Computed values

Compound & Symmetry & System & Functional & Remark & net spin moment [μB per atom] \\
\hline
Mn$_2$FePtPd$_2$ & P4mm, no. 99 & - & LDA (VWN) & not the ground state & 2.0 \\
CoPd3In2 & Cm & - & hybrid DFT (HSE06) & - & 0.3 \\
MgMnSi & P4/nmm, no. 129 & +1.2% uniaxial strain along [001] & DFT-LDA & - & 0.6 \\
Ir$_3$Co$_4$Ru & Cm, no. 8 & - & DFT (PBEsol) & - & 0.4 \\
TiVCr$_2$N$_4$ & Pmmm, no. 47 & - & hybrid DFT (HSE06) & doubtful & 0.5 \\
cubic perovskite KNiF$_3$ & - & +0.75% biaxial strain in the (001) plane & DFT (PBEsol) & - & 0.0 \\
Sr2Fe2O5 & Pbcm & +1.6% uniaxial strain along [010] & r2SCAN+rVV10 & - & 1.1 \\
NbCo$_2$ & P6$_3$/mmc, no. 194 & - & r2SCAN-L & - & 0.5 \\